{"compound": "monoclinic β-Ga2O3 (C2/m) with 4.17% of the Ga atoms replaced by Se (1.6×10²¹ cm⁻³)", "system": "ordered array of neutral impurities, 4 nearest-neighbor O, pure host's r2SCAN lattice, local symmetry C_s, spin-orbit coupling neglected", "method": "LAK on r²SCAN geometries", "remark": "not checked against measurements; another form is close in energy, and other methods may prefer it", "theoretical mean energy of the lowest majority-spin impurity band in the gap (above the valence band edge) [eV]": 0.63, "theoretical bottom of the lowest majority-spin impurity band in the gap (above the valence band edge) [eV]": 0.31, "theoretical top of the lowest majority-spin impurity band in the gap (above the valence band edge) [eV]": 0.73, "filling of the lowest majority-spin impurity band in the gap [%]": 100, "share on Se of the lowest majority-spin impurity band in the gap [%]": 15, "share on Se's neighbors of the lowest majority-spin impurity band in the gap [%]": 65}
{"compound": "V-doped 4H-SiC (P6₃mc, 1.3×10²¹ cm⁻³, 2.78% of C sites substituted)", "system": "q = 0 dopants repeated periodically, hexagonal site bonded to 4 Si, r2SCAN lattice constants of the undoped host, Cₛ site symmetry, spin-orbit omitted", "method": "LAK on r²SCAN geometries", "remark": "not checked against measurements; another form is close in energy, and other methods may prefer it", "theoretical mean energy of the lowest majority-spin impurity band in the gap (above the valence band edge) [eV]": 0.41, "theoretical bottom of the lowest majority-spin impurity band in the gap (above the valence band edge) [eV]": 0.32, "theoretical top of the lowest majority-spin impurity band in the gap (above the valence band edge) [eV]": 0.47, "filling of the lowest majority-spin impurity band in the gap [%]": 100, "share on V of the lowest majority-spin impurity band in the gap [%]": 49, "share on V's neighbors of the lowest majority-spin impurity band in the gap [%]": 19}
{"compound": "rutile GeO2 (P42/mnm) with a 6.25% W fraction on the Ge sublattice (2.2×10²¹ cm⁻³)", "system": "neutral-dopant supercell, cell held at the pristine r2SCAN lattice, point symmetry mmm at the site, spin-orbit coupling omitted", "method": "TASK on r²SCAN geometries", "remark": "not checked against measurements; another form is close in energy, and other methods may prefer it", "theoretical mean energy of the lowest majority-spin impurity band in the gap (above the valence band edge) [eV]": 1.99, "theoretical bottom of the lowest majority-spin impurity band in the gap (above the valence band edge) [eV]": 1.87, "theoretical top of the lowest majority-spin impurity band in the gap (above the valence band edge) [eV]": 2.06, "filling of the lowest majority-spin impurity band in the gap [%]": 100, "share on W of the lowest majority-spin impurity band in the gap [%]": 78, "share on W's neighbors of the lowest majority-spin impurity band in the gap [%]": 7}
{"compound": "V-doped 4H-SiC (P6₃mc, 1.3×10²¹ cm⁻³, 2.78% of Si sites substituted)", "system": "uncharged dopants in a regular array, each on a quasi-cubic site next to 4 carbon atoms, r2SCAN lattice as before doping, mirror-only site symmetry, SOC ignored", "method": "HSE06 on r²SCAN geometries", "remark": "not checked against measurements; another form is close in energy, and other methods may prefer it", "theoretical mean energy of the lowest majority-spin impurity band in the gap (above the valence band edge) [eV]": 0.36, "theoretical bottom of the lowest majority-spin impurity band in the gap (above the valence band edge) [eV]": 0.30, "theoretical top of the lowest majority-spin impurity band in the gap (above the valence band edge) [eV]": 0.50, "filling of the lowest majority-spin impurity band in the gap [%]": 100, "share on V of the lowest majority-spin impurity band in the gap [%]": 70, "share on V's neighbors of the lowest majority-spin impurity band in the gap [%]": 8}